At the LAK level, ordered Ba₀.₅Ca₀.₅Pd₂As₂ (I4/mmm, tetragonal) (remark: doubtful: it includes the strain energy of another functional's geometry) shows an E_mix (ref. BaPd₂As₂ and CaPd₂As₂, both P4/mmm) of 30.25 meV/atom.